{"compound": "clean W(110)", "system": "reaction Si2Cl6 → Si2Cl5* + Cl* at a full inhibitor layer of butanethiol (bound by BuSH → C4H9S* + ½ H2; 6.1 per nm²), less one molecule per cell,, simulation cell cross-section 1.48 nm²", "method": "optB88-vdW//r2SCAN+rVV10", "remark": "not checked against measurements; other bonds change too; the inhibitors move aside, over an unknown barrier; the reference layer relaxed to a lower form", "reaction energy (from the separated reactants to the adsorbed products) [eV]": -0.17}
{"compound": "wurtzite-type CoO(0001) surface with a bridging OH coverage of 5.7 nm⁻² (model of the native oxide of Co)", "system": "reaction Ru(tmm)(CO)3 → C7H5O3Ru* + H* (by C-H scission, and then H2O leaves to the gas; Ru(tmm)(CO)3 = tricarbonyl(trimethylenemethane)ruthenium) at a full inhibitor layer of (dimethylamino)trimethylsilane (bound by SiMe3(NMe2) + H* → SiC3H9* + C2H7N; 2.8 per nm²), A = 1.40 nm², P = 10 Pa", "method": "transition-state theory on HSE06-D3(BJ)//r2SCAN+rVV10", "remark": "not checked against measurements; an unconfirmed saddle; with estimated vibrations", "log10 of the net rate per site in s⁻¹, ignoring competing reactions (150 °C)": -38.7, "log10 of the net rate per site in s⁻¹, ignoring competing reactions (250 °C)": -30.8, "log10 of the net rate per site in s⁻¹, ignoring competing reactions (350 °C)": -25.3}
{"compound": "NH₂/NH-terminated amorphous Si₃N₄ (4.3 NH₂/nm², 4.3 NH/nm²)", "system": "reaction N-H* + Ir(MeCp)(chd) → N-Ir(chd)* + MeCpH (Ir(MeCp)(chd) = (1,3-cyclohexadiene)(methylcyclopentadienyl)iridium), A = 1.16 nm², P = 10 Pa", "method": "transition-state theory on rev-vdW-DF2//r2SCAN+rVV10", "remark": "this method missed its lab check on sticking probabilities; a higher saddle may lie on the way; includes a surface proton's move; its edge-sharing tetrahedra may be unusually reactive; one patch of a glass that a learned potential made; the slab has a lower form", "log10 of the reverse rate constant in s⁻¹ (250 °C)": 8.0}
{"compound": "clean Mo(110)", "system": "(cyclopentadienyl)indium adsorbed on a full inhibitor layer of (dimethylamino)trimethylsilane (bound by SiMe3(NMe2) → SiC5H14N* + ½ H2; 2.0 per nm²), less one molecule per cell,, A = 1.54 nm², P = 10 Pa", "method": "transition-state theory on r2SCAN+rVV10", "remark": "not checked against measurements; with estimated vibrations", "log10 of the equilibrium fractional coverage by the intact molecule, ignoring reactions (250 °C)": 0.0}